With HSE06+D3(BJ), we obtain for W<sub>2</sub>HfS<sub>5</sub>Te (#156) a density of states within about 0.2 eV of the Fermi level of 0.118 states/eV per atom. Calculations on B11 TiAu (P4/nmm) with AM05 yield a density of states within about 0.2 eV of the Fermi level of 0.508 states/eV per atom and a mean Fermi velocity of 4.037 10⁵ m/s. Calculations on intermetallic Co<sub>7</sub>Ir (#139) with PBEsol (remark: doubtful: it relaxed to a cell whose proportions differ from the given one's by over 8%) yield a density of states within about 0.2 eV of the Fermi level of 1.232 states/eV per atom, a spin polarisation near the Fermi level of -70.96 % and a largest spin moment on one atom of 1.789 μB. With r2SCAN-L, we obtain for lanthanum rhodium silicide (LaRhSi<sub>2</sub>) (#63) a density of states within about 0.2 eV of the Fermi level of 0.540 states/eV per atom. Calculations on intermetallic Ta<sub>4</sub>Pt<sub>5</sub>Pd (#123) (uniaxial [100] strain of +4.5%, laterally clamped) with r2SCAN+rVV10 yield a density of states within about 0.2 eV of the Fermi level of 0.681 states/eV per atom and a uniaxial stress, positive in tension of 14.71 GPa. With HSE06, we obtain for intermetallic NbPt<sub>3</sub> (#221) (uniaxial strain ∥ [001]: +1.5%) a density of states within about 0.2 eV of the Fermi level of 1.082 states/eV per atom and a mean Fermi velocity of 3.072 10⁵ m/s. Calculations on BaSrFe2O6 (P4/mmm) with r2SCAN yield a density of states within about 0.2 eV of the Fermi level of 0.154 states/eV per atom and a largest spin moment on one atom of 3.375 μB. Calculations on iron iridium germanide (FeIr<sub>2</sub>Ge) (#225) with r2SCAN yield a density of states within about 0.2 eV of the Fermi level of 1.025 states/eV per atom, a mean Fermi velocity of 3.001 10⁵ m/s, a spin polarisation near the Fermi level of -39.37 % and a largest spin moment on one atom of 3.247 μB. With PBEsol, we obtain for Sc<sub>2</sub>FeRu<sub>3</sub>C<sub>2</sub>P<sub>2</sub> (#8) ((100) in-plane biaxial strain of +0.8%) a density of states within about 0.2 eV of the Fermi level of 0.394 states/eV per atom, an energy relative to the unstrained cell of 1.262 meV/atom and a mean in-plane stress, positive in tension of 2.102 GPa. With EV93, we obtain for copper nickel molybdenum oxide (Cu<sub>2</sub>NiMoO<sub>6</sub>) (#146) a density of states within about 0.2 eV of the Fermi level of 0.397 states/eV per atom, a spin polarisation near the Fermi level of -48.20 % and a largest spin moment on one atom of 1.555 μB. With SCAN+rVV10, we obtain for scandium zirconium arsenide (Sc<sub>2</sub>ZrAs<sub>3</sub>) (#139) (lattice fixed to that of Sc<sub>2</sub>TiAs<sub>3</sub>) a density of states within about 0.2 eV of the Fermi level of 0.261 states/eV per atom. Calculations on scandium platinum telluride (Sc<sub>6</sub>PtTe<sub>2</sub>) (#189) with LDA yield a density of states within about 0.2 eV of the Fermi level of 1.294 states/eV per atom. Calculations on intermetallic RhLi<sub>7</sub> (#225) (+3.38% [001]/[110] shear strain) with optB88-vdW yield a density of states within about 0.2 eV of the Fermi level of 0.392 states/eV per atom, an energy relative to the unstrained cell of 1.392 meV/atom and a shear stress of 0.811 GPa. Calculations on intermetallic Au<sub>5</sub>Zn<sub>3</sub> (#123) ((001) in-plane biaxial strain of +1%) with r2SCAN yield a density of states within about 0.2 eV of the Fermi level of 0.224 states/eV per atom, an energy relative to the unstrained cell of 0.749 meV/atom and a mean in-plane stress, positive in tension of 0.928 GPa. Calculations on A15 Ti3Ir (Pm-3n) (+1% uniaxial strain along [001]) with HSEsol yield a density of states within about 0.2 eV of the Fermi level of 0.783 states/eV per atom, an energy relative to the unstrained cell of -0.453 meV/atom and a uniaxial stress, positive in tension of -0.617 GPa. With HSE06, we obtain for intermetallic Ni<sub>2</sub>Co<sub>5</sub>Cu (#65) (lattice fixed to that of Pt<sub>2</sub>Co<sub>5</sub>Cu) a density of states within about 0.2 eV of the Fermi level of 0.281 states/eV per atom, a spin polarisation near the Fermi level of -14.44 % and a largest spin moment on one atom of 2.184 μB.